Crystal; Case; Functional; Remark; Formation energy (charge +2) [eV]
V_O near the HfO2/GaN(0001) interface; 3.9 Å inside the a-HfO2 layer, measured from interface 2 with the N-face (000-1) of GaN, site bonded to 4 Hf atoms, with the Fermi level at the GaN VBM and the O2 molecule as the chemical-potential reference; r²SCAN; "one site in one model; the defect moves or rebonds away from this site; a lower structure may be missing; not checked against measurements"; 0.55